DFT results

We ran r²SCAN+rVV10 on K4Sr2TiAs4 (Cc) and found that its nearest neighbours (Ti–As) is 2.46 Å, its nearest neighbours (Sr–As) is 3.13 Å and its nearest neighbours (K–As) is 3.20 Å. When ordered Cs0.5Rb0.5CoCl3 (C2/c) is calculated with r²SCAN+U+rVV10, the nearest neighbours (Co–Cl) is 2.22 Å, the nearest neighbours (Rb–Cl) is 3.25 Å and the nearest neighbours (Cs–Cl) is 3.43 Å. We ran DFT-r2SCAN on MgRhSi (P4/nmm) and found that its nearest neighbours (Rh–Si) is 2.41 Å and its nearest neighbours (Mg–Si) is 2.74 Å. When GdYO2Br2 (P4mm) is calculated with r²SCAN+rVV10, the nearest neighbours (Y–O) is 2.23 Å, the nearest neighbours (Gd–O) is 2.26 Å, the nearest neighbours (Gd–Br) is 3.16 Å and the nearest neighbours (Y–Br) is 3.17 Å. We ran DFT-r2SCAN on TlBiF4 (P21/m) and found that its nearest neighbours (Bi–F) is 2.27 Å and its nearest neighbours (Tl–F) is 2.58 Å. When Y2RhAg (P4/mmm) is calculated with DFT-r2SCAN, the nearest neighbours (Y–Rh) is 2.97 Å and the nearest neighbours (Y–Ag) is 3.14 Å. We ran DFT-r2SCAN on TaNb6V (Cmmm) and found that its nearest neighbours (Nb–V) is 2.82 Å, its nearest neighbours (Nb–Nb) is 2.83 Å and its nearest neighbours (Ta–Nb) is 2.85 Å. We ran DFT-r2SCAN on V2GaN (P63/mmc) and found that its nearest neighbours (V–N) is 2.01 Å and its nearest neighbours (V–Ga) is 2.69 Å. We ran r²SCAN+rVV10 on GdSeCl (Pmmn) and found that its nearest neighbours (Gd–Cl) is 2.69 Å and its nearest neighbours (Gd–Se) is 2.85 Å. We ran DFT-r2SCAN on CuAs3O8 (C2/m) and found that its nearest neighbours (As–O) is 1.64 Å and its nearest neighbours (Cu–O) is 1.84 Å. When Au6SnGe2 (C2/m) is calculated with DFT-r2SCAN, the nearest neighbours (Au–Ge) is 2.60 Å and the nearest neighbours (Au–Sn) is 2.76 Å. We ran DFT-r2SCAN on Sc6AgGa5 (Cmmm) and found that its nearest neighbours (Sc–Ga) is 2.85 Å and its nearest neighbours (Sc–Ag) is 2.92 Å. We ran DFT-r2SCAN on Cs2LiAg3F12 (R-3) and found that its nearest neighbours (Ag–F) is 1.92 Å, its nearest neighbours (Li–F) is 2.03 Å and its nearest neighbours (Cs–F) is 3.03 Å. We ran DFT-r2SCAN on La2Mg4PtAu (Amm2) and found that its nearest neighbours (Mg–Pt) is 2.79 Å, its nearest neighbours (Mg–Au) is 2.84 Å, its nearest neighbours (La–Pt) is 2.98 Å and its nearest neighbours (La–Au) is 3.03 Å. When Rb2LiMoF6 (Fm-3m) is calculated with r²SCAN+U, the nearest neighbours (Mo–F) is 2.07 Å, the nearest neighbours (Li–F) is 2.10 Å and the nearest neighbours (Rb–F) is 2.95 Å. We ran r²SCAN+rVV10 on CaLaCuSe3 (Pnma) and found that its nearest neighbours (Cu–Se) is 2.41 Å, its nearest neighbours (La–Se) is 3.00 Å and its nearest neighbours (Ca–Se) is 3.01 Å. We ran DFT-r2SCAN on BaSiTeO6 (P312) and found that its nearest neighbours (Si–O) is 1.81 Å, its nearest neighbours (Te–O) is 1.93 Å and its nearest neighbours (Ba–O) is 2.69 Å. We ran r²SCAN+U on NaCu2CoF6 (P1) and found that its nearest neighbours (Cu–F) is 1.95 Å, its nearest neighbours (Co–F) is 2.01 Å and its nearest neighbours (Na–F) is 2.20 Å. We ran DFT-r2SCAN on Sc3Mn2PdGe3 (Amm2) and found that its nearest neighbours (Mn–Ge) is 2.56 Å, its nearest neighbours (Pd–Ge) is 2.60 Å and its nearest neighbours (Sc–Ge) is 2.82 Å. When Ti3PdN (Pm-3m) is calculated with DFT-r2SCAN, the nearest neighbours (Ti–N) is 2.05 Å and the nearest neighbours (Ti–Pd) is 2.89 Å. We ran DFT-r2SCAN on zirconium monogermanide (Fm-3m) and found that its nearest neighbours (Zr–Ge) is 2.74 Å. When TaFe4Co (F-43m) is calculated with DFT-r2SCAN, the nearest neighbours (Fe–Fe) is 2.36 Å, the nearest neighbours (Fe–Co) is 2.78 Å and the nearest neighbours (Ta–Fe) is 2.78 Å. We ran r²SCAN+rVV10 on In6IBr5 (C2/m) and found that its nearest neighbours (In–Br) is 3.09 Å and its nearest neighbours (In–I) is 3.38 Å. We ran r²SCAN+rVV10 on Cs2MgZnP2 (Ibam) and found that its nearest neighbours (Zn–P) is 2.53 Å, its nearest neighbours (Mg–P) is 2.61 Å and its nearest neighbours (Cs–P) is 3.41 Å.